Calculated properties

At the r2SCAN+U+rVV10 level, Cr2SnO5 in C2/c shows a mean atomic volume of 10.5 Å³/atom.
At the r2SCAN+U level, Cu8NiTa10F60 in I4/m shows a mean atomic volume of 24.4 Å³/atom.
According to r2SCAN+U, MgPO4 in C2/m (nonmagnetic calculation) has a mean atomic volume of 12.0 Å³/atom.
According to r2SCAN+rVV10, Sn(OH)Br in P21/c has a mean atomic volume of 19.5 Å³/atom.